DFT results

With DFT-r2SCAN, we obtain for a Si vacancy near the Al2O3/4H-SiC(0001) interface (4H-SiC(0001) Si face against Al2O3, interface 1, 5.9 Å into the 4H-SiC, 4 C nearest neighbours) (remark: one site in one model; a metastable level in HSE06; the defect moves or rebonds away from this site; the same calculation in HSE06 missed its lab check) a position of the +1/-1 charge transition level relative to the valence-band maximum of 4H-SiC of 1.43 eV.
Calculations on the C_Si defect near the polar-face SiO2/4H-SiC interface (C-face (000-1) 4H-SiC/a-SiO2 interface 2, site 1.3 Å into the SiO2, bonded to 4 O) with DFT-HSE06 (remark: one site in one model; a metastable level; this method missed its lab check) yield a position of the +2/+1 charge transition level relative to the valence-band maximum of 4H-SiC of 0.10 eV, an ε(+2/+1) relative to the conduction band minimum of 4H-SiC, measured downward of 3.03 eV, a defect level (+2/+1) above E_V of a-SiO2 of 2.40 eV and a thermodynamic transition level (+2/+1), energy below the conduction band minimum of amorphous SiO2 of 5.07 eV.